Computed values

| formula | method | Poisson's ratio (Hill average) | longitudinal speed of sound in a polycrystal [km/s] | transverse speed of sound in a polycrystal [km/s] | elastic Debye temperature [K] | measured |
|---|---|---|---|---|---|---|
| Ge | WC | 0.222 | 4.982 | 2.977 | 344.8 | Poisson's ratio 0.27 (298 K), longitudinal speed of sound 5.18 km/s (293 K), transverse speed of sound 3.1 km/s (293 K), Debye temperature 360 K (diamond type) |